DFT results

| Formula | Space group | Method | Result |
|---|---|---|---|
| Y₆As₅Te | #12 | r²SCAN+rVV10 | average atomic basin volume of yttrium from Bader analysis 15.7 Å³; average atomic basin volume of arsenic from Bader analysis 33.9 Å³; average atomic basin volume of tellurium from Bader analysis 38.0 Å³ |
| CsAcTa₂O₇ | #123 | r2SCAN | average atomic basin volume of cesium from Bader analysis 34.6 Å³; average atomic basin volume of actinium from Bader analysis 19.4 Å³; average atomic basin volume of tantalum from Bader analysis 9.5 Å³; average atomic basin volume of oxygen from Bader analysis 14.8 Å³ |
| Ba₂Pt₆SnSi | #12 | r2SCAN | average atomic basin volume of barium from Bader analysis 25.6 Å³; average atomic basin volume of platinum from Bader analysis 23.9 Å³; average atomic basin volume of tin from Bader analysis 19.9 Å³; average atomic basin volume of silicon from Bader analysis 10.4 Å³ |
| Y₂Ir₃ZnGe₄ | #115 | r2SCAN | average atomic basin volume of yttrium from Bader analysis 15.4 Å³; average atomic basin volume of iridium from Bader analysis 23.6 Å³; average atomic basin volume of zinc from Bader analysis 13.9 Å³; average atomic basin volume of germanium from Bader analysis 16.0 Å³ |
| ordered NbAs₀.₅P₀.₅ | #44 | r2SCAN | average atomic basin volume of niobium from Bader analysis 14.5 Å³; average atomic basin volume of arsenic from Bader analysis 19.6 Å³; average atomic basin volume of phosphorus from Bader analysis 18.5 Å³ |
| HfZr₂Fe₃ | #123 | r2SCAN | average atomic basin volume of hafnium from Bader analysis 14.2 Å³; average atomic basin volume of zirconium from Bader analysis 14.2 Å³; average atomic basin volume of iron from Bader analysis 17.6 Å³ |
| TaCoIrCu | #216 | r2SCAN | average atomic basin volume of tantalum from Bader analysis 12.4 Å³; average atomic basin volume of cobalt from Bader analysis 12.0 Å³; average atomic basin volume of iridium from Bader analysis 19.3 Å³; average atomic basin volume of copper from Bader analysis 11.0 Å³ |
| CaMg₆Ga₆ | #71 | r2SCAN | average atomic basin volume of calcium from Bader analysis 16.1 Å³; average atomic basin volume of magnesium from Bader analysis 8.4 Å³; average atomic basin volume of gallium from Bader analysis 31.0 Å³ |
| ordered Ga₀.₁₂₅Al₀.₈₇₅ | #225 | r2SCAN | average atomic basin volume of gallium from Bader analysis 20.1 Å³; average atomic basin volume of aluminum from Bader analysis 15.4 Å³ |
| Ta₂NbRh | #225 | r2SCAN | average atomic basin volume of tantalum from Bader analysis 15.4 Å³; average atomic basin volume of niobium from Bader analysis 16.4 Å³; average atomic basin volume of rhodium from Bader analysis 19.3 Å³ |
| YbGaGe | P63/mmc | r2SCAN | average atomic basin volume of ytterbium from Bader analysis 17.0 Å³; average atomic basin volume of gallium from Bader analysis 19.8 Å³; average atomic basin volume of germanium from Bader analysis 26.2 Å³ |
| MgZnIn₂F₆ | #225 | r2SCAN | average atomic basin volume of magnesium from Bader analysis 4.6 Å³; average atomic basin volume of zinc from Bader analysis 8.6 Å³; average atomic basin volume of indium from Bader analysis 22.5 Å³; average atomic basin volume of fluorine from Bader analysis 13.2 Å³ |